| compound | space group | case | functional | result |
|---|---|---|---|---|
| orthorhombic B4P3N | Imm2, orthorhombic | - | r2SCAN+rVV10 | formation energy per atom -0.21 eV atom⁻¹ |
| monoclinic Sr2MnCdO2Se2 | Cm, monoclinic | constrained to the Sr2MnZnO2Se2 lattice | PET-OMat-S (machine-learned potential) | maximum zone-centre phonon frequency ω_max of the modelled cell 568.3 cm-1 |
| orthorhombic ordered LaAu2Zn0.5Cd1.5 | C222, orthorhombic | - | PBEsol | formation energy per atom -0.53 eV atom⁻¹ |
| monoclinic ordered Sr0.75Ca0.25Se2 | P2, monoclinic | - | HSE06 | average nearest-neighbor distance around Sr (CN = 8) 3.191 Å; average nearest-neighbor distance around Ca (CN = 8) 3.107 Å |